Computed values

Q: What does PET-OMat-S (machine-learned potential) give for orthorhombic Lu₂Co₃NiSi₄ (I2₁2₁2₁, No. 24)?
A: The ΔHf is -0.8 eV/atom.

Q: What does TM give for trigonal Hf₃Ta₂RuN₆ (P3m1, No. 156) (remark: doubtful: it includes the strain energy of another functional's geometry)?
A: The ΔHf is -1.1 eV/atom.

Task: estimate the DFT (r2SCAN) result for AuSi4 (Ccce).
Answer: ΔHf 0.4 eV/atom

Q: What does DFT (PBEsol) give for L12 TiCo₃?
A: The ΔHf is -0.3 eV/atom.

Task: estimate the r2SCAN+D3(BJ) result for tetragonal Al₂Cu (I4/mmm, No. 139) (remark: doubtful: it includes the strain energy of another functional's geometry).
Answer: ΔHf -0.1 eV/atom
When Al2Cu (I4/mcm) is measured, the formation enthalpy is -9.75 kcal/mol (298 K).

Task: estimate the PET-OMAD-S (machine-learned potential) result for rhombohedral W₂Ru₅ (R-3m, No. 166).
Answer: ΔHf 0.2 eV/atom

Task: estimate the DFT (PBEsol) result for tetragonal ScNbCu₄Ga₂ (P4/mmm, No. 123).
Answer: ΔHf -0.1 eV/atom

Q: What does HSE06+D3(BJ) give for monoclinic ZrTi₂Se₆ (C2/m, No. 12) (remark: doubtful: it includes the strain energy of another functional's geometry)?
A: The ΔHf is -1.3 eV/atom.

Q: What does DFT (r2SCAN) give for BaSr3Pt4Te4 (C2/m)?
A: The ΔHf is -1.3 eV/atom.

Q: What does DFT (r2SCAN) give for hexagonal Ti₅W (P6/mmm, No. 191)?
A: The ΔHf is 0.1 eV/atom.

Q: What does r2SCAN-L give for orthorhombic PdPtS₄ (Pca2₁, No. 29) (remark: doubtful: it includes the strain energy of another functional's geometry)?
A: The ΔHf is -0.2 eV/atom.

Task: estimate the PET-OMat-S (machine-learned potential) result for Ti2Co3Ir (R-3m).
Answer: ΔHf -0.4 eV/atom